Computed values

Task: estimate the dielectric-dependent range-separated hybrid r2SCAN result for substitutional N2 on the Te site in a freestanding 2H-MoTe2 monolayer (remark: a charge is only barely stable; such values missed their lab check).
Answer: (+/2+) CTL above the VBM 0.01 eV, (+/2+) CTL below the CBM 1.90 eV and CTL (+2/+1) w.r.t. vacuum -5.39 eV

Task: estimate the r2SCAN-D4/SMD//B3LYP-D4 result for the aqueous cleavage of the Si-O bond of Si(CH3)3-OSiH3 (a cluster model of a low-k organosilicate) by HF (3 further explicit waters, etchant at 1 mol/L, associative path) (remark: this method missed its lab check).
Answer: Δ‡G at 25 °C (greatest increase from the reactants or any preceding local minimum) 102.2 kJ mol⁻¹ and log10(k_Eyring/s⁻¹) per bond at 25 °C with 1 mol/L etchant -5.1

Q: What does PBE0-D3(BJ)//ωB97X-D3(BJ) give for the gas-phase dissociation Mg(iPr-amd) → Mg + iPr-amd (iPr-amd: N,N'-diisopropylacetamidinato) (remark: not checked against measurements)?
A: The bond dissociation energy D_0 is 2.53 eV.

Q: What does vdW-DF2 give for SiMe3(OH) adsorbed on bare cubic TaN(100), distorted (coverage 0.65 per nm², intact) (remark: the thin slab distorts; the surface is metastable, as it has a lower form; at best metastable, as a reacted form is lower in r2SCAN+rVV10)?
A: The shortest O_ads–Ta_surf bond distance is 2.29 Å.

Q: What does r2SCAN meta-GGA give for a Zn atom (bonded to 4 O; 3.82 Å from the defect) at an O vacancy (charge 0; the missing O was bonded to 1 In and 3 Zn; nearest metals Zn at 1.7 Å, In at 1.9 Å, Zn at 1.9 Å, Zn at 2.2 Å and Zn at 3.0 Å) in amorphous In-Zn oxide (In:Zn = 1:3) (remark: not checked against measurements; a learned potential made the glass; it may ionize in a larger cell; with the core hole its sign may differ)?
A: The initial-state Zn 1s binding energy relative to the average for zinc in the defect-free film is 0.20 eV and the initial-state contribution to the Zn 1s binding energy shift, referenced to the same atom with no defect present is 0.03 eV.

Task: estimate the r2SCAN meta-GGA result for Co at the coincidence interface of Mo(110) with Ti-terminated TiN(111) (one solute atom per 0.98 nm², matched at 14:13 surface cells, rotated by 0.8°, TiN strained by 0.2% and -2.7%) (remark: not checked against measurements; an idealized interface, with no sites tried inside the TiN).
Answer: free-surface segregation energy of a substitutional solute in molybdenum, segregated to the Mo fracture surface (negative if bound) -0.49 eV

Q: What does transition-state theory on rev-vdW-DF2//r2SCAN+rVV10 give for trimethylamine adsorbed on amorphous Si3N4 with 4.3 NH2 and 4.3 NH per nm² (1.16 nm² cell, gas at 10 Pa) (remark: not checked against measurements; one patch of a glass that a learned potential made; the slab has a lower form)?
A: The lg θeq for molecular adsorption at 250 °C, with no reactions considered is -7.4.

Task: estimate the r2SCAN+rVV10 on rescaled rev-vdW-DF2 geometries result for Pt substituting for one Si atom at a depth of 4.2 Å in Si-terminated TaSi2(10-12) (remark: the same calculation in rev-vdW-DF2 missed its lab check on pure metals).
Answer: formation energy of substitutional Pt on the Si site (referenced to the elemental solids) 1.03 eV

Q: What does HSE06 ΔSCF on r2SCAN geometries give for the complex formed by arsenic substituting for nitrogen and a native gallium interstitial (As_N–Ga_i) in hexagonal GaN (charge +1, atom: N with 4 Ga at 1.97 Å, 2.8 Å from the defect) (remark: such values missed their lab check)?
A: The binding-energy shift of the N 1s photoemission peak from its position in the defect-free material is 0.47 eV.

Task: estimate the r2SCAN+rVV10 result for the reaction Si-H + HF → Si-F + H2 of one molecule with one Si-H bond in hydrogenated amorphous silicon carbonitride (a-SiCN:H, 39 at.% H, Si36N22C28H54 cell) (at one 1.5 Å bond picked for a low product, with the attacked Si bonded to 1 H, 2 N and 1 C, and the leaving H to 1 Si) (remark: the glass is a bond-switching model).
Answer: zero-point vibrational energy correction for the pre-reactive complex with respect to the separated molecule and glass 0.05 eV, ΔZPE‡ relative to the separated gas molecule and glass host -0.02 eV and zero-point energy correction to the energy of reaction (from the gas-phase molecule and the empty glass, with the by-product released as free gas) -0.14 eV

Q: What does harmonic transition-state theory on optB88-vdW//rev-vdW-DF2 give for the reaction MoO2(acac)2* → MoO2(acac)* + acac* on Mo(110) precovered with 9.1 H per nm² (1.75 nm² cell, acac: acetylacetonate) (remark: the same calculation in rev-vdW-DF2 missed its lab check on clean surfaces' barriers; the barrier may be too high, as the path starts above the reactants' lowest state; the path may rise further; only an estimate, as no saddle converged; may be too fast, as any rise to the separated fragments isn't counted)?
A: The base-10 logarithm of the forward reaction rate constant in s⁻¹ at 200 °C is -1.0, the base-10 logarithm of the forward reaction rate constant in s⁻¹ at 300 °C is 1.5, the base-10 logarithm of the forward reaction rate constant in s⁻¹ at 400 °C is 3.2 and the base-10 logarithm of the reaction probability per incident gas molecule at 300 °C, if not blocked by the layer is 0.0.

Q: What does r2SCAN+rVV10 give for a Cl atom (bonded to Si; Cl-Si 2.06 Å; one of 2 alike) of intact adsorbed SiCl4 on amorphous Al2O3 surface at a coverage of 7.2 OH per nm² (at a coverage of 0.90/nm²) (remark: one small patch, and a learned potential made the glass; the surface is metastable, as it has a lower form; a bond of the surface opens)?
A: The height h above the top non-H atom of the adsorbate-free slab is 1.4 Å.

Q: What does r2SCAN+rVV10//rev-vdW-DF2 give for CH3C(C)CH(a) → CH3CC(a) + CH(a) on the tungsten (110) surface (remark: not checked against measurements)?
A: The surface reaction energy ΔE, each adsorbate in its own cell is -1.44 eV.

Task: estimate the ωB97M-V//PBE0-D3(BJ) result for the gas-phase reaction RuO3 → RuO2 + O (remark: not checked against measurements; unsure, as CCSD(T) disagrees).
Answer: reaction enthalpy for bond cleavage at 298 K 377.0 kJ mol⁻¹, Gibbs free energy of reaction at 298 K and 1 bar 335 kJ mol⁻¹, Gibbs free energy of reaction at 500 K and 1 bar 306 kJ mol⁻¹ and Gibbs free energy of reaction at 700 K and 1 bar 277 kJ mol⁻¹

Task: estimate the scalar-relativistic LDA result for an isolated system of one neutral germanium atom and one neutral rubidium atom (zero of energy at infinitely separated atoms, lowest electronic state obtained) (remark: not checked against measurements).
Answer: E_int at R = 1.3 Å 43.13 eV, E_int at R = 1.4 Å 29.16 eV, E_int at R = 1.5 Å 19.74 eV, E_int at R = 1.6 Å 13.38 eV, E_int at R = 1.8 Å 6.052 eV and E_int at R = 2 Å 2.531 eV

Q: What does harmonic transition-state theory on RPBE//rev-vdW-DF2 give for *SiH(CH3)2 → *Si(CH3)2 + *H over Cu(111)?
A: The base-10 logarithm of the forward reaction rate constant in s⁻¹ at 200 °C is 10.4, the base-10 logarithm of the forward reaction rate constant in s⁻¹ at 300 °C is 11.0, the base-10 logarithm of the forward reaction rate constant in s⁻¹ at 400 °C is 11.4 and the 300 °C reverse rate constant per site at unit coverages, log10(k/s⁻¹) is 11.3.

Q: What does r2SCAN meta-GGA give for an In atom (bonded to 5 O; 3.22 Å from the defect) at interstitial H (charge -1; as H on metal; nearest metals In at 1.9 Å, In at 1.9 Å, Ga at 2.8 Å, Ga at 2.9 Å and In at 3.2 Å) in amorphous indium gallium zinc oxide with an atomic ratio of In:Ga:Zn = 4:2:3 (remark: such values missed their lab check, which had only other elements; a learned potential made the glass; usually not the lowest form at this charge)?
A: The ¹¹⁵In quadrupolar coupling constant C_Q is -232 MHz and the asymmetry ηQ of the quadrupole coupling tensor is 0.46.

Q: What does ωB97M-V/SMD//B3LYP-D4 give for the oxidation of the In–As bond in the InAs cluster model In(OH)2(H2O)-AsH2 by H2O2 in aqueous solution (3 additional explicit water molecules, 1 M etchant, stepwise oxidation) (remark: this method missed its lab check; probably too high, as this functional overestimates saddles with a long O-O bond; includes the metal's uptake of water; the metal may hold too few waters)?
A: The Gibbs energy of the first transition state relative to the separated reactants (As-O forms, O-O breaks and 2 H transfers, 25 °C) is 116.9 kJ/mol.

Task: estimate the r2SCAN meta-GGA result for a Zn atom (bonded to 4 O; 3.31 Å from the defect) at an O vacancy holding one H (charge -1; as H on metal; the missing O was bonded to 2 In, 1 Ga and 1 Zn; nearest metals Ga at 2.0 Å, In at 2.2 Å, In at 2.2 Å, Zn at 2.3 Å and In at 3.4 Å) in amorphous indium gallium zinc oxide with an atomic ratio of In:Ga:Zn = 5:1:3 (remark: such values missed their lab check; a learned potential made the glass; it may ionize in a larger cell; metals trap two of the electrons, and in HSE06 such forms are almost never as stable as charge +1; the sign means little, as η is near 1).
Answer: C_Q(⁶⁷Zn) -16.2 MHz and asymmetry ηQ of the quadrupole coupling tensor 0.98

Task: estimate the HSE06 hybrid DFT result for missing O atom near the interface of amorphous HfO2 with amorphous InGaZnO4 (5.7 Å into the amorphous HfO2 from interface 1, total charge +2, reaction: H in the O vacancy + H on a nearby anion → the vacancy + H2) (remark: one path at one site in one model; the products have a lower arrangement; not checked against measurements).
Answer: ETS − EFS 0.26 eV

Task: estimate the rev-vdW-DF2 result for the band of the bend of OH bonded to Si (the lower in wavenumber of 2 such; one mode per cell) at the reacting site before the step Mo(CO)6 → Mo(CO)5* + CO on α-cristobalite SiO2(101) with 4.9 single silanols per nm² (1.6 nm² cell) (remark: such values missed their lab check in r2SCAN+rVV10).
Answer: vibrational frequency in the harmonic approximation 909 cm⁻¹

Q: What does r2SCAN meta-GGA give for C at the (10-13)[1-210] symmetric tilt grain boundary in hcp Ru (most stable site, one solute atom per 0.67 nm²)?
A: The smallest C-Ru spacing around the C solute is 2.09 Å, the atoms-in-molecules (AIM) charge of the C solute atom is -0.87 e and the carbon solute atomic volume from Voronoi analysis is 8.7 Å³.

Q: What does HSE06 on r2SCAN geometries (VASP) give for Si substituting for C at the (0001) stacking fault, (4,1) in Zhdanov notation, in hexagonal SiC in P6_3mc, #186 (4H, Zhdanov notation read toward the Si face, charge state 0, relative to the same defect on the bulk cubic site) (remark: not checked against measurements)?
A: The relative energy of the site in a cubic-stacked layer 0.3 Å from the fault centre towards the anion-terminated face is 0.018 eV and the site energy at 2.2 Å from the fault center toward the cation face (cubic stacking) is -0.004 eV.

Task: estimate the r2SCAN+rVV10//rev-vdW-DF2 result for AlH(CH3)2Cl(ads) → AlH(CH3)2(ads) + Cl(ads) on CoAl(110) with mixed Al/Co termination (remark: the same calculation in rev-vdW-DF2 missed its lab check; no saddle, as the path falls straight to the products; the slab's lower magnetic state isn't used; further bonds break past the saddle; the top lies below the separated reactants or products).
Answer: forward barrier on the proposed reaction coordinate, measured from the adsorbed reactant -0.14 eV